[DFT-PBEsol] Ta5Nb3Au2 (Amm2): polycrystalline longitudinal sound velocity = 4.208 km s⁻¹, S-wave velocity of the polycrystalline material = 1.845 km s⁻¹, Debye temperature derived from elastic moduli = 239.3 K
[SevenNet-l3i5 (machine-learned potential)] As3Sc4Se (Pm-3m, cubic): polycrystalline longitudinal sound velocity = 5.307 km s⁻¹, S-wave velocity of the polycrystalline material = 2.842 km s⁻¹, Debye temperature derived from elastic moduli = 343.9 K
[DFT-PBEsol] AlNaSeSnTe3 (P1, triclinic): polycrystalline longitudinal sound velocity = 2.323 km s⁻¹, S-wave velocity of the polycrystalline material = 1.206 km s⁻¹, Debye temperature derived from elastic moduli = 124.1 K
[DFT-PBEsol] NiSi3Sr2 (Pmm2, orthorhombic): polycrystalline longitudinal sound velocity = 5.679 km s⁻¹, S-wave velocity of the polycrystalline material = 3.361 km s⁻¹, Debye temperature derived from elastic moduli = 398.2 K
[DFT-PBEsol] Ca2Ga3 (Immm, orthorhombic): polycrystalline longitudinal sound velocity = 4.463 km s⁻¹, S-wave velocity of the polycrystalline material = 2.567 km s⁻¹, Debye temperature derived from elastic moduli = 300.9 K
[DFT (LDA)] CdSn3Se4 (Pm-3m): polycrystalline longitudinal sound velocity = 3.919 km s⁻¹, S-wave velocity of the polycrystalline material = 2.079 km s⁻¹, Debye temperature derived from elastic moduli = 238.4 K
[DFT-PBEsol] NbMo3V8 (P-4m2): polycrystalline longitudinal sound velocity = 6.481 km s⁻¹, S-wave velocity of the polycrystalline material = 3.169 km s⁻¹, Debye temperature derived from elastic moduli = 438.8 K
[DFT-PBEsol] CsCl-type RhSc: polycrystalline longitudinal sound velocity = 5.591 km s⁻¹, S-wave velocity of the polycrystalline material = 2.858 km s⁻¹, Debye temperature derived from elastic moduli = 376.8 K; vs lab value: Debye temperature 409 K (CsCl type, calorimetric, extrapolated to 0 K)
[SevenNet-l3i5 (machine-learned potential)] Ba2O6TlV (Fm-3m, cubic): polycrystalline longitudinal sound velocity = 5.076 km s⁻¹, S-wave velocity of the polycrystalline material = 2.654 km s⁻¹, Debye temperature derived from elastic moduli = 361.4 K
[DFT-PBEsol] C4Fe3La2Mo (C222, orthorhombic): polycrystalline longitudinal sound velocity = 5.107 km s⁻¹, S-wave velocity of the polycrystalline material = 2.547 km s⁻¹, Debye temperature derived from elastic moduli = 363.1 K
[PET-OMat-S (machine-learned potential)] Au3Rh (Pm-3m, cubic): polycrystalline longitudinal sound velocity = 3.278 km s⁻¹, S-wave velocity of the polycrystalline material = 1.139 km s⁻¹, Debye temperature derived from elastic moduli = 150.2 K
[DFT-PBEsol] ordered GaAs0.5P0.5 (Cm, monoclinic): polycrystalline longitudinal sound velocity = 5.405 km s⁻¹, S-wave velocity of the polycrystalline material = 3.142 km s⁻¹, Debye temperature derived from elastic moduli = 374.3 K
[DFT (LDA)] Mg2HgPb (Fm-3m): polycrystalline longitudinal sound velocity = 2.966 km s⁻¹, S-wave velocity of the polycrystalline material = 1.391 km s⁻¹, Debye temperature derived from elastic moduli = 166.8 K
[PET-OMat-S (machine-learned potential)] IrCu7 (Fm-3m): polycrystalline longitudinal sound velocity = 4.729 km s⁻¹, S-wave velocity of the polycrystalline material = 2.276 km s⁻¹, Debye temperature derived from elastic moduli = 330.2 K
[PET-OMat-S (machine-learned potential)] AuHfSn (F-43m, cubic): polycrystalline longitudinal sound velocity = 3.105 km s⁻¹, S-wave velocity of the polycrystalline material = 0.870 km s⁻¹, Debye temperature derived from elastic moduli = 103.9 K
[hybrid DFT (HSE06)] K3LuTe6Y2 (C2/m, monoclinic): polycrystalline longitudinal sound velocity = 3.349 km s⁻¹, S-wave velocity of the polycrystalline material = 1.958 km s⁻¹, Debye temperature derived from elastic moduli = 197.0 K
[PBEsol+D4] Al2GaBAs4 (Pmm2): polycrystalline longitudinal sound velocity = 5.750 km s⁻¹, S-wave velocity of the polycrystalline material = 3.312 km s⁻¹, Debye temperature derived from elastic moduli = 404.3 K
[MACE-MPA-0 (machine-learned potential)] platinum digermanide (PtGe2) (Fm-3m, cubic): polycrystalline longitudinal sound velocity = 3.957 km s⁻¹, S-wave velocity of the polycrystalline material = 1.701 km s⁻¹, Debye temperature derived from elastic moduli = 215.9 K
[EAM (force field)] AgMgPt6 (Fm-3m, cubic): polycrystalline longitudinal sound velocity = 4.255 km s⁻¹, S-wave velocity of the polycrystalline material = 1.835 km s⁻¹, Debye temperature derived from elastic moduli = 248.5 K
[hybrid DFT (HSE06)] Ba2Se6SnTi (Fm-3m, cubic): polycrystalline longitudinal sound velocity = 4.019 km s⁻¹, S-wave velocity of the polycrystalline material = 2.108 km s⁻¹, Debye temperature derived from elastic moduli = 232.2 K
[DFT (r2SCAN)] ordered Al0.5Ga0.5N (Cm, monoclinic): polycrystalline longitudinal sound velocity = 8.779 km s⁻¹, S-wave velocity of the polycrystalline material = 5.050 km s⁻¹, Debye temperature derived from elastic moduli = 752.9 K
[DFT-PBEsol] HfMo2Si2Zr (Cm, monoclinic): polycrystalline longitudinal sound velocity = 6.104 km s⁻¹, S-wave velocity of the polycrystalline material = 3.451 km s⁻¹, Debye temperature derived from elastic moduli = 451.8 K
[DFT-PBEsol] FeInPt2 (P4/mmm, tetragonal) (remark: not the ground state): polycrystalline longitudinal sound velocity = 4.194 km s⁻¹, S-wave velocity of the polycrystalline material = 1.919 km s⁻¹, Debye temperature derived from elastic moduli = 259.4 K
[DFT-PBEsol] Ba3CaGe4Zn4 (C2/m, monoclinic): polycrystalline longitudinal sound velocity = 4.040 km s⁻¹, S-wave velocity of the polycrystalline material = 2.385 km s⁻¹, Debye temperature derived from elastic moduli = 267.9 K